Simulation summary

MnB2 (P6/mmm), Fe substituting for Mn, 1 in 8 | SevenNet-l3i5 (machine-learned potential) (remark: not the ground state) | energy of substitution: 0.8 eV